Computed values

HfPt5Si (space group P4/mmm) was studied in r2SCAN, where its Im ε_inter at ħω = 3 eV equals 26 and its Im ε_inter at ħω = 5 eV equals 10.